Computed values

B2GP-PLYP-D3(BJ)//ωB97X-D3(BJ) predicts that the gas-phase dissociative ionization e⁻ + AlMe(vinyl) → Al(vinyl)⁺ + CH3 + 2 e⁻ (remark: not checked against measurements) has a thermodynamic energy threshold E_thr at 0 K of 9.57 eV.
r²SCAN with semicore states gives a Zn atom (bonded to 4 O at 1.94 to 2.07 Å) in amorphous ternary oxide containing indium and zinc in a mole ratio of 1 to 3 (quenched, defect-free, sample ID 4) (remark: such values missed their lab check; a learned potential made the glass; the sign means little, as η is near 1) a ⁶⁷Zn quadrupolar coupling constant C_Q of -13.0 MHz.
LAK ΔSCF on r²SCAN geometries predicts that an O atom (neighbours Ga at 1.86 Å (which has 4 O), Ga at 1.90 Å (4 O), Zn at 2.03 Å (4 O), Zn at 2.27 Å (4 O)) in underdense amorphous InGaZnO4 of density 5.24 g/cm³ (quenched, defect-free, sample ID 7) (remark: not checked against measurements; a learned potential made the glass) has an O 1s XPS binding energy shift vs. the mean over O atoms in the defect-free film of 0.59 eV.
LDA gives a rutile-type TiO2–ZrO2 superlattice with (001) interfaces (5 and 1 cation planes in turn, stress-free, space group Cmcm, the ideal rutile cell's axes a ≤ b, single domain at 0 K and fixed strain) (remark: the same calculation in r2SCAN+rVV10 missed its lab check; the rutile cell can't hold a distortion that may lower it; functionals disagree over twofold along one direction; undoped rutile TiO2 comes out much too soft) a static relative permittivity ε_r (lowest principal value) of 93.5, a middle eigenvalue of ε_static of 129 and a largest principal static dielectric constant of 372.